Computed values

formula, space group, case, method, remark, result
HfTaS2Se2, -, sheet, vdW-DF3-opt1, doubtful, work function φ 5.10 eV
TaNbPd, "P4/nmm, #129", -, DFT (PBEsol), -, electronic density of states near the Fermi level (within about 0.2 eV) 0.766 states/eV per atom; Hill-averaged shear modulus GH 68.19 GPa; polycrystalline Young's modulus (Hill) 184.5 GPa; C11 282.3 GPa; C12 188.2 GPa; C13 158.7 GPa
TiRu2Si, Fm-3m, -, DFT (PBEsol), -, electronic density of states near the Fermi level (within about 0.4 eV) 0.061 states/eV per atom
Ag8In2Sn(100) slab, "C2/m, #12", 14.3 Å thick layer, r2SCAN meta-GGA, -, work function φ 4.23 eV
Sc2HfIr3(110) slab, "P4/mmm, #123", 8.8 Å thick layer, vdW-DF-cx, doubtful: it includes the strain energy of another functional's geometry, surface energy per unit area 2.35 J/m²
Ba2VS4, I4/mmm, -, r2SCAN meta-GGA, -, mean atomic volume 24.7 Å³ per atom
Ti3Ni13, "P-6m2, #187", -, DFT (PBEsol), -, electronic density of states near the Fermi level (within about 0.4 eV) 1.074 states/eV per atom; electron spin polarization in an energy window around EF -22.49 %; Hill-averaged shear modulus GH 94.03 GPa; polycrystalline Young's modulus (Hill) 246.5 GPa; C11 353.6 GPa; C12 163.3 GPa
ZrNi2Si2, I4/mmm, "Ag substituting for Zr, 1 in 5", optPBE-vdW, -, electronic density of states near the Fermi level (within about 0.4 eV) 0.578 states/eV per atom
TiHf4NbC6, P3m1, "neutral Nb-on-Ti antisite, 48-atom cell", r2SCAN meta-GGA, -, mean outward displacement of first-shell atoms from the defect site 0.012 Å; maximum host-atom displacement 0.026 Å
In6P4AsSb, "P3m1, #156", "Si on the As site (SiAs), sublattice concentration 1/4", mBEEF, "doubtful: the moment doesn't fit the electron count, so bands are partly filled on this k-mesh", net spin magnetization integrated over the cell 0.559 μB; largest on-site spin moment 0.052 μB
CaLa2Ru, C2/m, -, HSE12, -, electronic density of states near the Fermi level (within about 0.2 eV) 0.526 states/eV per atom
IrRhAl4, -, "(010)-oriented film, thickness t ≈ 7 Å (ordered-cell indices), Pt substitution at the outermost Al sites", DFT (PBEsol), -, work function φ 5.35 eV
Ti4TaCo5, "P4/mmm, #123", -, r2SCAN meta-GGA, -, mean atomic volume 13.6 Å³ per atom
HfNb5Mn4Ru2, "Imm2, #44", middle dopant pair, r2SCAN meta-GGA, -, closest separation of the Hf atom pair 4.357 Å
In2Al3P3Sb2(11-20) slab, "R3m, #160", 8.3 Å thick layer, HISS, -, conduction band minimum below the vacuum level 3.88 eV
Pd5Au(010) slab, "Cmmm, #65", 11.7 Å thick layer, HSE06 hybrid DFT, -, calculated electronic band gap 0.00 eV
B4P3Sb, "Amm2, #38", -, r2SCAN meta-GGA, -, a-axis lattice constant 3.332 Å; lattice parameter b 6.684 Å; c-axis length 9.472 Å
IrPt, I41/amd, "(001) surface, 15.5 Å film", r2SCAN meta-GGA, -, electronic density of states near the Fermi level (within about 0.2 eV) 1.187 states/eV per atom
WMoRh2, "Pmm2, #25", "neutral vacancy on the Mo sublattice (VMo), supercell size: 32 atoms, reference: pure elements", DFT (PBEsol), -, ΔEf 3.01 eV
PdNi3(10-10) slab, "R-3m, #166", 4.4 Å thick layer, HSE06 hybrid DFT, doubtful: it includes the strain energy of another functional's geometry, surface energy per unit area 1.66 J/m²
TiSe5, "Cmcm, #63", "Te on the Se site (TeSe) (3-fold site), 5% Te-doped", rVV10, -, calculated HOMO-LUMO gap 0.000 eV
Mg4IrPdIn2, "P-6m2, #187", -, DFT (PBEsol), -, electronic density of states near the Fermi level (within about 0.2 eV) 0.491 states/eV per atom; Hill-averaged shear modulus GH 28.53 GPa; polycrystalline Young's modulus (Hill) 76.96 GPa; C11 145.8 GPa; C12 97.75 GPa; C13 40.33 GPa
ScInAl(11-20) slab, "P-6m2, #187", 11.6 Å thick layer, DFT-LDA, -, work function φ 4.40 eV
MgYSc, "P4/nmm, #129", -, optB88-vdW, doubtful: it includes the strain energy of another functional's geometry, formation energy per atom -0.01 eV/atom
InAu3Sn, Pmmn, "(100) surface, 11.1 Å film", GAM, doubtful: it includes the strain energy of another functional's geometry, surface energy per unit area 0.28 J/m²
CdZn3STe3, "Amm2, #38", -, BEEF-vdW, -, formation energy per atom -0.53 eV/atom
MgZr2Mo, "P4/mmm, #123", -, mBEEF, doubtful: it includes the strain energy of another functional's geometry, formation energy per atom -0.04 eV/atom
Sc2Pd2Ag, "P4/mbm, #127", -, r2SCAN meta-GGA, -, electronic density of states near the Fermi level (within about 0.4 eV) 0.674 states/eV per atom
CoAgAl2, I-4m2, "(100) surface, 5.5 Å film", r2SCAN meta-GGA, -, work function φ 4.50 eV
Mg2ScTi3S8, "R-3m, #166", "Se on the S site (SeS) (next to 1 Mg and 3 Ti), sublattice concentration 1/16", r2SCAN meta-GGA, "doubtful: the average over energy may be far from the value at the Fermi level itself, and can even change the other way", electronic density of states near the Fermi level (within about 0.4 eV) 0.638 states/eV per atom
Sc3FeSi3, "C2/m, #12", "Ni on the Fe site (NiFe), sublattice concentration 1/6", DFT (PBEsol), -, ΔE_sub -0.41 eV
YAg6Al4, "P-6m2, #187", "Zn on the Ag site (ZnAg) (4-fold site), sublattice concentration 1/18", r2SCAN meta-GGA, -, a-axis lattice constant 7.350 Å; c-axis length 4.230 Å; average of the 4 shortest interatomic distances from the doping site 2.616 Å; change in cell volume per atom -0.504 %